Computed values

r2SCAN predicts that MoSi2-type PdZr2 has a plasma frequency of 4.63 eV, a vF,rms of 5.23 ×10⁵ m/s, a figure of merit ρ0λ of 12.6 ×10⁻¹⁶ Ω m², an ωp,min of 4.39 eV, a maximum plasma frequency of 4.75 eV and a resistivity × MFP along the best axis of 12.1 ×10⁻¹⁶ Ω m².
r2SCAN gives rhombohedral Pt2RhGe4 (space group R-3m) a plasma frequency of 5.96 eV, a vF,rms of 8.38 ×10⁵ m/s, a figure of merit ρ0λ of 11.8 ×10⁻¹⁶ Ω m², an ωp,min of 4.46 eV, a maximum plasma frequency of 6.58 eV and a resistivity × MFP along the best axis of 9.81 ×10⁻¹⁶ Ω m².